Simulation summary

When BaSr4Ca8(1 1 0) surface [C2/m, No. 12] (15.5 Å slab) is calculated with r2SCAN+SOC, the electronic density of states near the Fermi level (within about 0.2 eV) is 1.252 states/eV per atom.
When inverse Heusler Mn2CoGe(1 1 0) surface [F-43m, No. 216] (8.0 Å slab) is calculated with r²SCAN, the electronic density of states near the Fermi level (within about 0.2 eV) is 0.520 states/eV per atom and the highest spin moment of any atom is 3.729 μB.
When the (10-10) surface of Ag5Al [P-62m] (17.1 Å film) is calculated with WC, the electronic density of states near the Fermi level (within about 0.2 eV) is 0.321 states/eV per atom.
When ZrPt7Si2 [I4/mmm, No. 139] is calculated with optPBE-vdW, the electronic density of states near the Fermi level (within about 0.2 eV) is 0.222 states/eV per atom.